Crystal  Space group  System  Theory  Remark  Result
gallium(III) nitride (GaN)  -  complex formed by substitutional germanium on the gallium site and substitutional lithium on the gallium site, total spin moment of 1 μB in the 0 charge state and 0 μB in the -1 charge state  DD-r2SCAN  the carrier changes its orbital on the way; such barriers missed their lab check, and real ones can be far lower  classical thermal barrier for electron capture from the 1D configuration-coordinate model, starting charge state 0 0.94 eV; Marcus electron-capture barrier, q = 0 1.12 eV; activation barrier for capture of a hole at charge -1, Marcus model 0.04 eV
bixbyite yttrium(III) oxide  -  substitutional scandium on the yttrium site, Y site type: 6 × O at mean 2.28 Å, spin polarization 1 μB at q = +1 and 0 μB at q = 0  DD-r2SCAN  the host also self-traps holes; from an extrapolated curve; such barriers missed their lab check, and real ones can be far lower  classical activation energy for hole capture at charge 0, from the CC diagram 0.01 eV; activation barrier for capture of a hole at charge 0, Marcus model 0.02 eV
o-hafnium dioxide  Pca2$_1$, no. 29  substitutional strontium on the hafnium site, total spin moment of 1 μB in the +1 charge state and 0 μB in the 0 charge state  DD-r2SCAN  the same atoms are lower as another defect; from an extrapolated curve; such barriers missed their lab check, and real ones can be far lower  classical activation energy for hole capture at charge 0, from the CC diagram 0.00 eV; activation barrier for capture of a hole at charge 0, Marcus model 0.01 eV
bixbyite indium sesquioxide  -  nitrogen interstitial, total spin moment of 0 μB in the +3 charge state and 1 μB in the +2 charge state  HSE06 hybrid DFT  the host also self-traps holes; such barriers missed their lab check, and real ones can be far lower  classical activation energy for hole capture at charge +2, from the CC diagram 0.04 eV